Calculations on Zn-site Na in ZnInGaO4 [No. 160] (ordered model, q = -1) with HSE (remark: its small supercell probably lowers the symmetry) yield a shortest Na–O interatomic distance of 2.15 Å, a spring constant for stretching between sodium and the closest oxygen atom of 4.0 eV/Å², a Na–O distance (2nd to 4th nearest O atoms) of 2.18 Å, a Na–O stretching force constant for the 2nd to 4th nearest O atoms of 3.4 eV/Å², an interatomic distance r(Na–O) to the 5th closest O atom of 2.46 Å and a Na–O stretching force constant for the 5th nearest O atom of 0.1 eV/Å².

Calculations on Al-site Na in alpha-Al2O3 [No. 167] (in the q = -2 charge state) with r²SCAN yield a distance between Na and its 3 nearest O neighbours of 2.03 Å, a k_stretch(Na–O) for the 3 nearest O atoms of 7.5 eV/Å², an interatomic distance r between Na and its 4th–6th closest O atoms of 2.21 Å and a radial spring constant between sodium and the 4th to 6th closest oxygen atoms of 2.4 eV/Å².

Calculations on Sn-site Na in rutile SnO2 [No. 136] (in the q = -3 charge state) with GGA-PBEsol yield a distance between Na and its 2 nearest O neighbours of 2.16 Å, a k_stretch(Na–O) for the 2 nearest O atoms of 3.5 eV/Å², a sodium–oxygen separation for the 3rd to 6th closest neighbouring oxygen atoms of 2.23 Å and a spring constant for stretching between sodium and the 3rd to 6th closest oxygen atoms of 2.4 eV/Å².

With r²SCAN, we obtain for Hf-site Na in monoclinic HfO2 (in the q = -3 charge state) a distance between Na and its 2 nearest O neighbours of 2.19 Å, a k_stretch(Na–O) for the 2 nearest O atoms of 2.9 eV/Å², a separation between sodium and its 3rd closest neighbouring oxygen atom of 2.26 Å, a Na–O stretching force constant for the 3rd nearest O atom of 1.8 eV/Å², an interatomic distance r between Na and its 4th–5th closest O atoms of 2.33 Å and a radial spring constant between sodium and the 4th to 5th closest oxygen atoms of 0.8 eV/Å².